[r²SCAN+rVV10] butanal adsorbed on hydroxylated monoclinic HfO2(-111), with 2.3 terminal OH and 2.3 bridging OH per nm², coverage 0.76 per nm², intact (remark: not checked against measurements; a bond of the surface opens): adsorption energy (negative if bound) = -1.55 eV